Calculated properties

* rhombohedral Ca2Ge2Li2Se3Sr2Te4 (space group R-3m): r2SCAN+rVV10 lowest optical vibration at Γ 28 cm⁻¹, highest vibration at Γ, with the longitudinal shift 345 cm⁻¹, mean frequency of the polar vibrations 50 cm⁻¹